Calculated properties

3R-MoS2, freestanding sheet, 4 layers by PBE+D3(BJ) (remark: doubtful) => electron affinity 4.2 eV; vs lab value: MoS2 (P63/mmc): electron affinity 4 eV
rhombohedral GeSb2SeTe3 [R3m, #160], freestanding sheet, 1 layer by DFT-LDA (remark: doubtful) => electron affinity 5.0 eV